[HSE06] La2H5 [I41/amd], (110) facet, 5.8 Å thick film (remark: doubtful: it includes the strain energy of another functional's geometry): specific surface energy = 0.86 J m-2
[PET-OMat-S (machine-learned potential)] Y2SbTe [R-3m], (11-20) facet, 4.3 Å thick film: specific surface energy = 0.78 J m-2
[r2SCAN] Al8Si [I4/mmm], (101) facet, 3.6 Å thick film: calculated energy gap = 0.00 eV
[vdW-DF3-opt1] Y3PtAu2In3 [P-62m], (10-10) surface, 13.3 Å film: workfunction = 3.71 eV
[HSE06] Al4CoRh2Ir [R-3m], (11-20) facet, 10.4 Å thick film (remark: doubtful: it includes the strain energy of another functional's geometry): specific surface energy = 2.16 J m-2
[r2SCAN+rVV10] ScVFe4 [F-43m], neutral C interstitial, 24-atom cell (remark: doubtful): mean density of states in a window of roughly ±0.4 eV centred on EF = 0.674 states/eV per atom, spin polarization near the Fermi level = -32.54 %, net μ_spin per cell = 25.99 μ_B, largest local spin magnetic moment μ_spin = 2.633 μ_B
[r2SCAN] NiPd3Au3In2 [Cm]: cell volume per atom = 16.4 Å³ per atom
[r2SCAN] Co5Al3Ga3 [Imm2]: heat of formation = -0.36 eV atom⁻¹
[MACE-MPA-0 (machine-learned potential)] pyrite-type lead(IV) oxide, substitutional Ir on the Pb site, 1 out of 8: ΔE_sub = -0.25 eV
[HSE06] R-niobia [C2/m]: heat of formation = -2.75 eV atom⁻¹ [expt.: Nb2O5 (phase not stated): formation enthalpy = -455.2 kcal/mol, or -2.82 eV/atom (298 K, combustion calorimetry)]
[r2SCAN] AuCuF6 [P21/c] (remark: doubtful: the gap is so narrow that the bands may be crossed or inverted): calculated energy gap = 0.10 eV
[SevenNet-0 (machine-learned potential)] KS (dipotassium disulfide) [P-62m], substitutional N on the S site (site 1 of 2), 1 out of 18: ΔE_sub = 2.49 eV
[vdW-DF3-opt2] Sr2NiSi3 [Pmm2]: mean density of states in a window of roughly ±0.4 eV centred on EF = 0.427 states/eV per atom
[PBEsol] V2O3 (vanadium trioxide) [C2/m], (100) facet, 9.9 Å thick film: specific surface energy = 1.08 J m-2
[PBEsol] SnAl4O7 [Pmn21], Au substituting for Sn, 1 in 4: ΔE_sub = 4.58 eV
[PET-OMAD-S (machine-learned potential)] Zr3TiIn3Se8 [R-3m], neutral Zr vacancy, 30-atom cell, from the pure elements: formation energy = 2.69 eV